[r2SCAN] Sc₆GaP₂Se₃ (C2/m, #12): ε_2^inter(0.5 eV) = 25, ε_2^inter(0.75 eV) = 14, ε_2^inter(1 eV) = 16, ε_2^inter(1.25 eV) = 15, ε_2^inter(1.5 eV) = 12, ε_2^inter(2 eV) = 9.0
[r2SCAN+rVV10] Ba2S (P4/nmm): mean atomic volume = 43.4 Å³/atom
[r2SCAN+rVV10] Rb₃Nd₂BiSe₆ (C2/m, #12): effective electron mass at 4° to the ab-plane normal = 0.66 m0, electron effective mass along [010] = 0.87 m0, electron effective mass along a direction 4° from [100] = 0.90 m0
[r2SCAN+rVV10] RbSmHgTe₃ (Cmcm, #63): mean atomic volume = 35.5 Å³/atom
[r2SCAN+rVV10] PtRu₂(NH₃)₁₀Cl₁₀ (C2/m, #12): total magnetic moment per atom = 0.04 μ_B/atom
[r2SCAN] KAuSn3 (I4mm): number of 5p electrons per tin atom in filled states = 2.7, occupied Sn 5p band center relative to the Fermi level = -2.94 eV
[r2SCAN+rVV10] RbNa₂Bi (Pmmn, #59): hole effective mass along [100] = 0.29 m0, effective hole mass parallel to b = 2.1 m0, c-axis hole effective mass = 8.2 m0
[r2SCAN] ZrTa₂ (Fd3̄m, #227): ε_2^inter(3 eV) = 23, ε_2^inter(5 eV) = 11
[r2SCAN] Mn₄AlSiC₂ (P6̄m2, #187): partial DOS of Mn 3d states at E_F per eV and Mn atom = 0.63, partial DOS of Al 3p states at E_F per eV and Al atom = 0.13, partial DOS of Si 3p states at E_F per eV and Si atom = 0.18, partial DOS of C 2p states at E_F per eV and C atom = 0.078
[r2SCAN+rVV10] Pr₃AlN (Pm3̄m, #221): Bader volume averaged over Pr sites = 23.8 Å^3, Bader volume averaged over Al sites = 40.7 Å^3, Bader volume averaged over N sites = 14.9 Å^3
[r2SCAN+rVV10] MnSn₄Se₅ (I4, #79): single-crystal elastic constant C11 = 108 GPa, single-crystal elastic constant C12 = 22.6 GPa, single-crystal elastic constant C13 = 5.5 GPa, single-crystal elastic constant C33 = 73.0 GPa, single-crystal elastic constant C44 = 9.8 GPa, single-crystal elastic constant C66 = 28.9 GPa
[r2SCAN] Cu₆InGe (P6̄m2, #187): Bader volume averaged over Cu sites = 12.2 Å^3, Bader volume averaged over In sites = 15.9 Å^3, Bader volume averaged over Ge sites = 15.9 Å^3